- W2Mo [Fmmm], +3% uniaxial strain along [100], other dimensions held: PBE average distance from each atom to its closest neighbor 2.773 Å, shortest bond length from W to its first coordination sphere 2.773 Å, longest W–neighbour distance in the first coordination sphere 2.785 Å
- rhombohedral LiIn4F5 [No. 166], on the lattice of Na4LiF5: PBEsol average distance from each atom to its closest neighbor 2.228 Å, mean In-site bond distance (CN = 6) 2.359 Å
- hcp Cd, -4.5% biaxial strain in the (10-10) plane, other dimensions held: PBEsol average distance from each atom to its closest neighbor 2.809 Å, shortest bond length from Cd to its first coordination sphere 2.809 Å, longest Cd–neighbour distance in the first coordination sphere 3.197 Å
- rock salt SrS, +3.6% biaxial strain in the (110) plane, other dimensions held: PBE average distance from each atom to its closest neighbor 3.086 Å, shortest bond length from S to its first coordination sphere 3.086 Å, longest S–neighbour distance in the first coordination sphere 3.140 Å
- orthorhombic BiSbS2I2 [No. 31], +1.5% uniaxial strain along [100], other dimensions held: PBE+D3(BJ) average distance from each atom to its closest neighbor 2.770 Å, shortest bond length from Bi to its first coordination sphere 2.639 Å, longest Bi–neighbour distance in the first coordination sphere 2.780 Å
- Ta3NbO10 [Pm], +4.5% biaxial strain in the (100) plane, other dimensions held: PBEsol average distance from each atom to its closest neighbor 1.981 Å, shortest bond length from Nb to its first coordination sphere 1.929 Å, longest Nb–neighbour distance in the first coordination sphere 2.359 Å
- hexagonal ZrN [No. 194], +1% uniaxial strain along [0001], other dimensions held: r2SCAN average distance from each atom to its closest neighbor 2.303 Å, shortest bond length from N to its first coordination sphere 2.303 Å, longest N–neighbour distance in the first coordination sphere 2.303 Å
- VS2, sheet, -1.2% biaxial strain in its plane: PBEsol average distance from each atom to its closest neighbor 2.324 Å, z_max − z_min of the atomic positions 2.979 Å, shortest bond length from V to its first coordination sphere 2.324 Å, longest V–neighbour distance in the first coordination sphere 2.324 Å
- TaNbTiN3 [Amm2], on the lattice of TaNbVN3: r2SCAN average distance from each atom to its closest neighbor 2.170 Å, mean Ti-site bond distance (CN = 6) 2.166 Å
- BiSc2SbSe4Te2, sheet, +1% biaxial strain in its plane: PBEsol average distance from each atom to its closest neighbor 2.801 Å, z_max − z_min of the atomic positions 6.617 Å, shortest bond length from Se to its first coordination sphere 2.632 Å, longest Se–neighbour distance in the first coordination sphere 3.048 Å
- rhombohedral ordered GaP0.2As0.8 [No. 160], on the lattice of In5PAs4: PBE average distance from each atom to its closest neighbor 2.639 Å, mean Ga-site bond distance (CN = 4) 2.660 Å
- orthorhombic ZrO2 [No. 29], +2.4% uniaxial strain along [001], other dimensions held: PBEsol average distance from each atom to its closest neighbor 2.076 Å, shortest bond length from O to its first coordination sphere 2.043 Å, longest O–neighbour distance in the first coordination sphere 2.275 Å